Calculations on In2CuAgNi2 (space group P3m1) with DFT (PBEsol) yield a formation energy per atom of 0.00 eV atom⁻¹.
Calculations on Li2MgNi3H9 (space group P-3m1) with SevenNet-0 (machine-learned potential) yield a formation energy per atom of -0.26 eV atom⁻¹.
With DFT-LDA, we obtain for Ti2ZrHfTe8 (space group C2/m) (remark: doubtful: it includes the strain energy of another functional's geometry) a formation energy per atom of -0.77 eV atom⁻¹.
With DFT (r2SCAN), we obtain for In3Fe (space group P42/mnm) a formation energy per atom of 0.14 eV atom⁻¹.
With SevenNet-0 (machine-learned potential), we obtain for CuNiCo10 (space group P3m1) a formation energy per atom of 0.02 eV atom⁻¹.
Calculations on SnNi2Y2 (space group Immm) with DFT-LDA (remark: doubtful: it includes the strain energy of another functional's geometry) yield a formation energy per atom of -0.62 eV atom⁻¹.
With PET-OMAD-S (machine-learned potential), we obtain for PbSrGeSe4 (space group Ama2) a formation energy per atom of -0.86 eV atom⁻¹.
With MACE-MPA-0+D3(BJ) (machine-learned potential), we obtain for VSeSH (space group Pm) a formation energy per atom of -0.64 eV atom⁻¹.
Calculations on CoInAgCu2 (space group Cmcm) with hybrid DFT (HSE06) (remark: doubtful: it includes the strain energy of another functional's geometry) yield a formation energy per atom of 0.04 eV atom⁻¹.
Calculations on La2CdZnSbPO2 (space group I212121) with MACE-MPA-0 (machine-learned potential) yield a formation energy per atom of -1.84 eV atom⁻¹.
With DFT (PBEsol), we obtain for PdTi5 (space group Cmmm) a formation energy per atom of -0.20 eV atom⁻¹.
With r²SCAN+D3(BJ)+SOC, we obtain for BiSrAs (space group Cmcm) (remark: doubtful: it includes the strain energy of another functional's geometry) a formation energy per atom of -0.84 eV atom⁻¹.